Simulation summary

r2SCAN meta-GGA predicts that ScNiIO$_{6}$ (P$\bar{3}$1c, trigonal) has a net moment of 0.0 μB/atom. r2SCAN meta-GGA predicts that Ga$_{2}$AuHf (P4/mmm, tetragonal) has a unscreened plasma energy of free electrons of 5.52 eV, a least unscreened plasma energy over polarisations of 5.26 eV, a lowest plasmon of 14.24 eV, a sunlight absorbed by an opaque piece of 41 %, a daylight through a 10 nm film of 19 % and a width of hyperbolic range of 0.00 eV. r2SCAN meta-GGA gives RhAu2Sn4 (C2/m) a plasma frequency of 5.33 eV, a rms Fermi velocity of 8.34 ×10⁵ m/s, a resistivity times mean free path of 15.2 ×10⁻¹⁶ Ω m², a lowest plasma frequency of 4.25 eV, a highest plasma frequency of 6.58 eV and a resistivity times mean free path along best axis of 10.5 ×10⁻¹⁶ Ω m². r2SCAN meta-GGA gives Ga$_{2}$Ti$_{5}$As (Amm2, orthorhombic) an electrons per atom (filled shells, Ti 3d) of 2.9, a band centre from the Fermi level (filled shells, Ti 3d) of -1.45 eV, an electrons per atom (filled shells, Ga 4s) of 1.2, a band centre from the Fermi level (filled shells, Ga 4s) of -6.73 eV, an electrons per atom (filled shells, Ga 4p) of 2.7 and a band centre from the Fermi level (filled shells, Ga 4p) of -2.31 eV. r2SCAN+rVV10 predicts that Ba2TiSe5 (P21/c) has an electron mass (along b) of 3.8 m_e, an electron mass (at 3° from a) of 4.5 m_e and an electron mass (at 3° from the normal to the ab plane) of 11 m_e. r2SCAN meta-GGA gives V2MoRh (P4/mmm) a quadrupole coupling size (Mo) of 4.22 MHz, a highest NQR line (Mo) of 1.27 MHz, a field gradient Vzz (Rh) of 8.30 ×10²¹ V/m² and a field gradient's asymmetry (Rh) of 0.00. HSE06 hybrid DFT gives HgBiNaF$_{6}$ (P3, trigonal) a theoretical band gap of 4.7 eV. r2SCAN meta-GGA predicts that Zn$_{2}$CuY$_{2}$ (C2/m, monoclinic) has a plasma frequency of 2.92 eV, a rms Fermi velocity of 3.05 ×10⁵ m/s, a resistivity times mean free path of 19.4 ×10⁻¹⁶ Ω m², a lowest plasma frequency of 2.40 eV, a highest plasma frequency of 3.30 eV and a resistivity times mean free path along best axis of 16.3 ×10⁻¹⁶ Ω m². r2SCAN+U predicts that CrFeTl$_{2}$F$_{6}$ (I4/mmm, tetragonal) has a mean Bader basin volume (Tl) of 25.7 Å³, a mean Bader basin volume (Fe) of 9.4 Å³, a mean Bader basin volume (Cr) of 10.4 Å³ and a mean Bader basin volume (F) of 13.3 Å³. r2SCAN meta-GGA gives MnCuCe$_{2}$S$_{5}$ (Cmc2$_{1}$, orthorhombic) an electrons per atom (filled shells, Ce 5d) of 1.9, an electrons per atom (filled shells, Ce 4f) of 1.1, a band centre from the Fermi level (filled shells, Ce 4f) of -0.54 eV, an electrons per atom (filled shells, Cu 3d) of 9.6, a band centre from the Fermi level (filled shells, Cu 3d) of -2.26 eV and an electrons per atom (filled shells, Mn 3d) of 5.3. r2SCAN meta-GGA gives Zn$_{6}$MgSr$_{2}$ (P$\bar{3}$m1, trigonal) a nearest neighbours (Zn–Zn) of 2.60 Å, a nearest neighbours (Mg–Zn) of 2.90 Å and a nearest neighbours (Sr–Zn) of 3.28 Å. r2SCAN+rVV10 predicts that CuAgGe$_{2}$Te$_{4}$ (Fmm2, orthorhombic) has an interband ε2 (3 eV) of 11 and an interband ε2 (5 eV) of 9.6. r2SCAN meta-GGA gives Cr$_{2}$WV$_{3}$ (P4/mmm, tetragonal) an interband ε2 (3 eV) of 27 and an interband ε2 (5 eV) of 12. r2SCAN+U gives VNiO$_{4}$ (Cm, monoclinic) a mean Bader charge (Ni) of 1.52 e, a mean Bader charge (V) of 2.37 e and a mean Bader charge (O) of -0.97 e. r2SCAN meta-GGA gives Al$_{3}$Co$_{4}$Sc (P4/mmm, tetragonal) a states at the Fermi level of 0.18 per eV per atom. r2SCAN meta-GGA predicts that Y6MgAl5 (Cmmm) has a width of hyperbolic range of 0.00 eV and a mean interband ε2 from 800 to 2500 nm of 18.